Calculated properties

Compound; Space group; experiment; Functional; Result
PtZn₂; Cmmm; -; r²SCAN+rVV10; "ρ 12.94 g/cc; ΔE vs. competing phases 44 meV per atom; cohesion energy 3.63 eV atom⁻¹; density of states at the Fermi level 0.29 per eV per atom"
NaLi4Ti10B24; P6/mmm; -; DFT (r2SCAN); "ρ 3.28 g/cc; ΔE vs. competing phases 6 meV per atom; cohesion energy 6.10 eV atom⁻¹; density of states at the Fermi level 0.12 per eV per atom"
GePt₅Sn₄Ta₄; I4̄; -; DFT (r2SCAN); "ρ 12.66 g/cc; ΔE vs. competing phases 36 meV per atom; cohesion energy 6.01 eV atom⁻¹"
Li2Cr2O7; C2/c; -; DFT (r2SCAN); "ρ 2.69 g/cc; ΔE vs. competing phases -7 meV per atom; cohesion energy 4.71 eV atom⁻¹"
IIn₃₂P₃₁; P4̄3m; -; r²SCAN+rVV10; "ρ 4.75 g/cc; ΔE vs. competing phases 48 meV per atom; cohesion energy 3.37 eV atom⁻¹; density of states at the Fermi level 0.17 per eV per atom"
O₅Ta₂; C2/m; "O5Ta2 (phase not stated): cohesive energy 7.16 eV per atom (atomization enthalpy at 298 K, from measured heats, thermochemical cycle); O5Ta2 (β, orthorhombic): density 8.18 g/cm³"; DFT (r2SCAN); "ρ 7.59 g/cc; ΔE vs. competing phases 14 meV per atom; cohesion energy 7.38 eV atom⁻¹"
FO₃₅Pb₁₂TcTi₁₁; P4mm; -; DFT (r2SCAN); "ρ 7.62 g/cc; ΔE vs. competing phases 21 meV per atom; cohesion energy 5.66 eV atom⁻¹; density of states at the Fermi level 0.00 per eV per atom"
Ca2HgO2(O2); R-3m; -; DFT (r2SCAN); "ρ 5.16 g/cc; cohesion energy 4.25 eV atom⁻¹"